DFT-HSE06 predicts that TlBiO3 (R3c) has a complexity factor of the electrons in HSE06 of 2.8, an electron mass in HSE06, in the lightest direction of 0.87 mₑ, an electron mass in HSE06, in the heaviest direction of 3.06 mₑ, a least vertical distance from the electrons' band to the next, near its edge, in HSE06 of 1.26 eV, an assured complexity factor of the electrons in HSE06 of 2.8 and an assured density-of-states mass of the electrons in HSE06 of 3.27 mₑ.
DFT-HSE06 gives SrAlSiN3 (P2_1) a complexity factor of the electrons in HSE06 of 1.8, an electron mass in HSE06, in the lightest direction of 0.53 mₑ, an electron mass in HSE06, in the heaviest direction of 1.15 mₑ, a least vertical distance from the electrons' band to the next, near its edge, in HSE06 of 0.22 eV, an assured complexity factor of the electrons in HSE06 of 1.7 and an assured density-of-states mass of the electrons in HSE06 of 1.05 mₑ.
DFT-HSE06 predicts that Bi2Ge2O7 (C2/m) has a complexity factor of the electrons in HSE06 of 1, an electron mass in HSE06, in the lightest direction of 0.44 mₑ, an electron mass in HSE06, in the heaviest direction of 0.93 mₑ, a least vertical distance from the electrons' band to the next, near its edge, in HSE06 of 1.55 eV, an assured complexity factor of the electrons in HSE06 of 1 and an assured density-of-states mass of the electrons in HSE06 of 0.58 mₑ.
DFT-HSE06 predicts that Mg2ZnO3 (Immm) has a complexity factor of the electrons in HSE06 of 1, an electron mass in HSE06, in the lightest direction of 0.33 mₑ, an electron mass in HSE06, in the heaviest direction of 0.33 mₑ, an assured complexity factor of the electrons in HSE06 of 1 and an assured density-of-states mass of the electrons in HSE06 of 0.32 mₑ.
DFT-HSE06 gives SrB4O7 (Pmn2_1) a complexity factor of the electrons in HSE06 of 0.9, an electron mass in HSE06, in the lightest direction of 1.14 mₑ, an electron mass in HSE06, in the heaviest direction of 1.95 mₑ, a least vertical distance from the electrons' band to the next, near its edge, in HSE06 of 0.30 eV, an assured complexity factor of the electrons in HSE06 of 0.9 and an assured density-of-states mass of the electrons in HSE06 of 1.26 mₑ.
DFT-HSE06 predicts that Bi6UO12 (R-3) has a complexity factor of the electrons in HSE06 of 0.5, an electron mass in HSE06, in the lightest direction of 23.41 mₑ, an electron mass in HSE06, in the heaviest direction of 41.8 mₑ, a least vertical distance from the electrons' band to the next, near its edge, in HSE06 of 0.18 eV, an assured complexity factor of the electrons in HSE06 of 0.5 and an assured density-of-states mass of the electrons in HSE06 of 10.61 mₑ.
DFT-HSE06 predicts that normal spinel Mg2SnO4 (Fd-3m) has a complexity factor of the electrons in HSE06 of 1, an electron mass in HSE06, in the lightest direction of 0.33 mₑ, an electron mass in HSE06, in the heaviest direction of 0.33 mₑ, a least vertical distance from the electrons' band to the next, near its edge, in HSE06 of 2.22 eV, an assured complexity factor of the electrons in HSE06 of 1 and an assured density-of-states mass of the electrons in HSE06 of 0.32 mₑ.
DFT-HSE06 gives TlNO3-III (Pnma) a complexity factor of the electrons in HSE06 of 1.9, an electron mass in HSE06, in the lightest direction of 2.84 mₑ, an electron mass in HSE06, in the heaviest direction of 2.99 mₑ, a least vertical distance from the electrons' band to the next, near its edge, in HSE06 of 0.00 eV, an assured complexity factor of the electrons in HSE06 of 0.9 and an assured density-of-states mass of the electrons in HSE06 of 2.36 mₑ.